Computed values

crystal & symmetry & system & theory & remark & result \\
\hline
NaZnF$_3$ & Pnma & - & r²SCAN & - & ω$_{max}$ 509 1/cm; centroid of the phonon DOS 237 1/cm; θ$_D$ (from mean phonon frequency) 454 K; width of the widest forbidden frequency range between phonon bands 25 1/cm; vibrational zero-point energy 44.0 meV atom⁻¹; gravimetric heat capacity at constant volume (298 K) 0.758 kJ/(kg K) \\
BaCa$_2$Ti$_2$H$_{14}$ & I4/mmm & hole transport & HSE06 + SOC & - & Seebeck coefficient (1e+18 cm⁻³ doping, 600 K) 654 μV/K; Seebeck coefficient (1e+19 cm⁻³ doping, 600 K) 456 μV/K; Seebeck coefficient (1e+20 cm⁻³ doping, 600 K) 257 μV/K; Seebeck coefficient (1e+21 cm⁻³ doping, 600 K) 72 μV/K \\
ordered CdSe$_{0.5}$S$_{0.5}$ & I$\bar{4}$2d & - & r²SCAN+rVV10 & - & one-dimensional rms displacement of Cd atoms at 298 K 0.142 Å; one-dimensional rms displacement of Se atoms at 298 K 0.126 Å; one-dimensional rms displacement of S atoms at 298 K 0.124 Å \\
Ba2Ag(PO4)2 & C2/m & - & r²SCAN & - & nearest-neighbour P–O distance 1.52 Å; nearest-neighbour Ag–O distance 2.13 Å; nearest-neighbour Ba–O distance 2.67 Å \\
AgCu2TaS4 & P-42m & - & r²SCAN & - & volume 23 Å³ per atom \\
Zn2PtO4 & Imma & at 300 K & r²SCAN & - & phonon frequency below which 50% of the heat is carried 53 1/cm; phonon frequency below which 90% of the heat is carried 134 1/cm \\
InSnAsSe & P3m1 & - & r²SCAN+rVV10 and r²SCAN & - & effective LO phonon energy ħω_LO 25 meV \\
ZnIr$_2$S$_4$ & Fd$\bar{3}$m & hole transport & HSE06 + SOC & - & Seebeck coefficient (1e+18 cm⁻³ doping, 600 K) 802 μV/K; Seebeck coefficient (1e+19 cm⁻³ doping, 600 K) 604 μV/K; Seebeck coefficient (1e+20 cm⁻³ doping, 600 K) 405 μV/K; Seebeck coefficient (1e+21 cm⁻³ doping, 600 K) 205 μV/K \\
LiYS$_2$ & R$\bar{3}$m & - & HSE06 & - & electronic part of the relative permittivity (ε$_{el}$) 5.14; real part of the refractive index 2.27; birefringence δ 0.170; below-bandgap Fresnel reflectance 0.150; electronic part of the polarisability (α$_{el}$) 11.3 Å³ per formula unit \\
La$_3$BiTe$_3$ & R$\bar{3}$ & hole transport & r²SCAN + SOC & The undoped crystal's own electrons and holes change the coefficient by 10 μV/K or more up to 10¹⁹ per cm³ at 600 K and up to 10²⁰ at 900 K, and the second set's often at heavier doping and lower temperature too. Those values, of which some even have their sign reversed, hang on the gap, and on giving electrons and holes the same relaxation time. r2SCAN usually makes a gap too narrow. HSE06 gives these bands a gap of 0.49 eV & Seebeck coefficient (1e+18 cm⁻³ doping, 300 K) 502 μV/K; Seebeck coefficient (1e+19 cm⁻³ doping, 300 K) 309 μV/K; Seebeck coefficient (1e+20 cm⁻³ doping, 300 K) 137 μV/K; Seebeck coefficient (1e+21 cm⁻³ doping, 300 K) 24 μV/K \\
tetragonal As$_2$O$_5$ & - & at 300 K & r²SCAN & - & cubic anharmonicity of the forces at classical thermal amplitudes as a percentage of the harmonic term 13; percent of heat-carrying phonon scattering due to four-phonon processes 12; wave-like tunneling share of κ$_L$ in percent 8 \\
NbSeCl3 & P2/c & - & HSE06 + SOC & - & σ/τ (undoped, 900 K) 6.9e-05 ×10¹⁸ per Ω m s \\